Q: What does HSE06 give for K2RuBr6(110) (space group C2/m) (11.7 Å thick layer)?
A: The surface energy is 0.0 J/m2.

Task: estimate the SevenNet-l3i5 (machine-learned potential) result for the (11-20) surface of Sc2SeS (space group P63/mmc) (9.2 Å film).
Answer: surface energy 0.9 J/m2

Task: estimate the PBEsol result for Ni5Al(10-10) (space group P-62m) (14.9 Å thick layer).
Answer: surface energy 2.8 J/m2

Task: estimate the HSE12 result for Mg4NbRh5(110) (space group P4/mmm) (8.8 Å thick layer) (remark: doubtful: it includes the strain energy of another functional's geometry).
Answer: surface energy 1.8 J/m2

Task: estimate the PBEsol+D3(BJ) result for the (100) surface of MgGa2Al2 (space group I4/mmm) (6.2 Å film) (remark: doubtful: it includes the strain energy of another functional's geometry).
Answer: surface energy 1.2 J/m2

Task: estimate the HSE12 result for ordered In0.2Al0.8As0.6Sb0.4(010) (space group Cm) (8.4 Å thick layer) (remark: doubtful: it includes the strain energy of another functional's geometry).
Answer: surface energy 0.7 J/m2

Task: estimate the r2SCAN result for CuZnTe2(11-20) (space group P3m1) (6.2 Å thick layer).
Answer: surface energy 0.4 J/m2

Task: estimate the MACE-MPA-0 (machine-learned potential) result for RhPtNi2(100) (space group I-4m2) (5.5 Å thick layer).
Answer: surface energy 2.0 J/m2